Simulation summary

compound & space group & functional & remark & result & experiment \\
\hline
diamond-cubic germanium & Fd$\bar{3}$m & optB86b-vdW & the same as without the splitting, since it has no polar mode & highest Γ-point phonon frequency including LO-TO splitting 280 1/cm & zone-centre LO phonon 304 cm⁻¹ (diamond) \\
1T-titanium diselenide & P$\bar{3}$m1 & OFR2 & the same as without the splitting, since it is a metal in OFR2 & highest Γ-point phonon frequency including LO-TO splitting 302 1/cm & - \\
ZnWO4 & P2/c & PBE+D3 & - & highest Γ-point phonon frequency including LO-TO splitting 873 1/cm & - \\
rutile-type zinc fluoride & - & DFT-PBE & - & highest Γ-point phonon frequency including LO-TO splitting 480 1/cm & - \\
diamond (carbon) & - & PET-MAD, harmonic, on a structure that the potential relaxed and DFT didn't & the same as without the splitting, since it has no polar mode & highest Γ-point phonon frequency including LO-TO splitting 1262 1/cm & zone-centre LO phonon 39.9 THz, or 1330 cm⁻¹ (diamond, 300 K, TO and LO degenerate at zone centre, Raman spectroscopy) \\
rock-salt SrSe & Fm-3m & RPBE & - & highest Γ-point phonon frequency including LO-TO splitting 188 1/cm; Γ-point LO phonon wavenumber 188 1/cm & zone-centre LO phonon 201 cm⁻¹ \\
alpha-tin & Fd$\bar{3}$m & PBE0 & the same as without the splitting, since it has no polar mode & highest Γ-point phonon frequency including LO-TO splitting 193 1/cm & zone-centre LO phonon 197 cm⁻¹ (α, 300 K) \\
ceria (CeO$_2$) & Fm$\bar{3}$m & DFT-r2SCAN & - & highest Γ-point phonon frequency including LO-TO splitting 542 1/cm; Γ-point LO phonon wavenumber 542 1/cm & zone-centre LO phonon 585 cm⁻¹ (F1u mode) \\
xenotime holmium phosphate & - & r2SCAN+D3 & - & highest Γ-point phonon frequency including LO-TO splitting 1195 1/cm & - \\
diamond cubic Si & Fd-3m & r2SCAN0 & - & highest Γ-point phonon frequency including LO-TO splitting 537 1/cm & zone-centre LO phonon 520 cm⁻¹ (diamond, degenerate with TO, Raman) \\
yttrium orthovanadate (YVO$_4$) & I4$_1$/amd & r2SCAN0 & - & highest Γ-point phonon frequency including LO-TO splitting 1014 1/cm & - \\
rock-salt silver bromide & Fm$\bar{3}$m & r2SCAN+D3 & - & highest Γ-point phonon frequency including LO-TO splitting 132 1/cm; Γ-point LO phonon wavenumber 132 1/cm & zone-centre LO phonon 139 cm⁻¹ \\